First-principles data

Within r2SCAN meta-GGA, AuPdMo in I4mm, tetragonal is found to have a reflectance at 450 nm of 57 %, a reflectance at 550 nm of 55 %, a reflectance at 633 nm of 65 % and a reflectance at 650 nm of 66 %. Within r2SCAN meta-GGA, GaCu2BaGe in P4/nmm, tetragonal is found to have a reflectance at 450 nm of 33 %, a reflectance at 550 nm of 55 %, a reflectance at 633 nm of 63 % and a reflectance at 650 nm of 64 %. Within r2SCAN meta-GGA, Al2AgCu5 in Pbam, orthorhombic is found to have a reflectance at 450 nm of 52 %, a reflectance at 550 nm of 43 %, a reflectance at 633 nm of 80 % and a reflectance at 650 nm of 86 %. Within r2SCAN meta-GGA, Heusler MnCo2Si is found to have a reflectance at 450 nm of 52 %, a reflectance at 550 nm of 39 %, a reflectance at 633 nm of 37 % and a reflectance at 650 nm of 37 %. Al4Cu2HfSc in Amm2, orthorhombic was studied in r2SCAN meta-GGA, where its reflectance at 450 nm equals 52 %, its reflectance at 550 nm equals 53 %, its reflectance at 633 nm equals 54 % and its reflectance at 650 nm equals 55 %. Within r2SCAN meta-GGA, Fe2ThGe2 in I4/mmm, tetragonal is found to have a reflectance at 450 nm of 45 %, a reflectance at 550 nm of 48 %, a reflectance at 633 nm of 53 % and a reflectance at 650 nm of 53 %. Within r2SCAN meta-GGA, GaIn6Mg2 in C2/m, monoclinic is found to have a reflectance at 450 nm of 88 %, a reflectance at 550 nm of 86 %, a reflectance at 633 nm of 86 % and a reflectance at 650 nm of 86 %. Within r2SCAN meta-GGA, Tl2MgCa in Fm-3m, cubic is found to have a reflectance at 450 nm of 44 %, a reflectance at 550 nm of 84 %, a reflectance at 633 nm of 88 % and a reflectance at 650 nm of 89 %.